[DFT-r2SCAN] F8 Hg1 La2 (space group Immm): average volume per atom = 13 Å3/atom
[DFT-HSE06] N2 Na1 Nb1 (space group R-3m): calculated band gap = 1.9 eV
[r2SCAN+rVV10] Ca1 H3 Li1 (space group Pm-3m): magnetization M = 0.0 μB/atom
[DFT-r2SCAN] Hf2MnFe4Pt (space group Fd-3m): average volume per atom = 15 Å3/atom
[DFT-PBE] SrBr (space group Fm-3m): E_f = -1.3 eV per atom
[r2SCAN+U] Fe1 O6 Pa2 (space group P4_2/mnm) (remark: the magnetic order is undecided): magnetization M = 0.0 μB/atom
[DFT-r2SCAN] Cu1 O6 Pa2 (space group P2_1/c): calculated band gap = 1.4 eV
[DFT-PBE] cryolite-type sodium yttrium chloride (space group P2_1/c): density = 2.34 g/cm³, E_hull (compound itself excluded from the hull) = 0 meV/atom, atomization energy per atom = 3.65 eV per atom